PBEsol gives TlAlPo2 [I4/mcm, tetragonal] (+4.5% biaxial strain in the (001) plane) an energy difference ΔE with respect to the unstrained lattice of 16.02 meV per atom and a mean biaxial stress (tension positive) of 1.692 GPa.
vdW-DF2 gives the magnesium mercury telluride MgHgTe2 [Pmn21, orthorhombic] (+1.5% uniaxial strain along [010], other dimensions held) a conduction-band effective mass of 0.06 m_0.